First-principles data

According to r2SCAN, LiSbSiO₅ in C2/c has an energy above competing phases of 2 meV/atom.

According to r2SCAN, Tc₃Rh in Pmm2 has a volume of 14.0 Å³ per atom.

At the PBE level, LaMgNi in Pnma shows a shear modulus of 14 GPa and a Young's modulus of 38 GPa.

According to PBE, Sc₂NiB₂ in Pmmm has a volume of 12.4 Å³ per atom.

According to a study of an altermagnet's splitting in HSE06 (with r2SCAN's k-mesh correction), CuMnSeI in I2₁2₁2₁ (remark: from a coarse k-mesh) has a mean altermagnetic splitting in HSE06 of 0.091 eV.

At the r2SCAN level, Heusler LaAu2In in Fm-3m shows a net magnetic moment of 0.00 μB per atom.

At the PBE level, ZrTi₂O₆ in P4₂/mnm shows a volume of 11.4 Å³ per atom.

At the r2SCAN+rVV10 level, Cs₂NaSnBr₆ in P4/m (no spin) shows a volume of 35.7 Å³ per atom.

At the r2SCAN level, Fe₅Co₂P in I4/mmm shows a formation energy of -0.10 eV per atom.

At the r2SCAN level, Ag₃SCl in Pm-3m shows a density of 5.78 g/cm³ and a cohesive energy of 2.82 eV/atom.

At the r2SCAN level, UO3 in C2/m shows a bulk modulus of 81 GPa.

At the r2SCAN+D4 level, tungsten oxytetrafluoride (WOF₄) in P-1 shows a density of 5.37 g/cm³. In experiments on WOF4 (phase not stated), the density is 5.07 g/cm³.

At the r2SCAN level, Cr₆ZnAs₆Te in R3m shows a density of 6.24 g/cm³, a cohesive energy of 3.36 eV/atom and a states at Fermi level of 0.317 per eV per atom.

At the DD-r2SCANH with spin-orbit coupling level, Na2CaSbH in P4/mmm shows an excess of the least direct gap over the band gap by DD-r2SCANH of 0.88 eV.

According to r2SCAN+rVV10, MnNbS3 in R32 has a largest atomic moment of 4.03 μB, a magnetisation of 0.00 T and a lead of parallel spins over the best other order of -129 meV per magnetic atom.

According to HSEsol, TlAcSe₂ in Amm2 has a net magnetic moment of 0.00 μB per atom.